Computed values

reaction Ru(CH2CHCH2)2(cod)* → Ru(CH2CHCH2)(cod)* + CH2CHCH2* on Ru(0001) precovered with 7.5 O per nm², 1.59 nm² cell, cod: 1,5-cyclooctadiene / RPBE//rev-vdW-DF2 (remark: the saddle is mainly another motion than the bond's breaking; the clean surface's value is doubtful) / energy of the transition state less that on the clean surface, both relative to the gas 0.37 eV
reaction Rh(C2H4)2(acac)* → Rh(C2H4)(acac)* + C2H4* on Rh(111) precovered with 10.2 H per nm², 1.57 nm² cell, acac: acetylacetonate / rev-vdW-DF2 (remark: this method missed its lab check on clean surfaces' barriers; DFT didn't follow the whole path; the clean surface's value is doubtful; it binds differently on the clean surface) / energy of the transition state less that on the clean surface, both relative to the gas 0.51 eV